Simulation summary

In2AlP2As [Cm], (010) surface, 4.1 Å film by SevenNet-l3i5+D3(BJ) (machine-learned potential) → surface energy γ 0.74 J m-2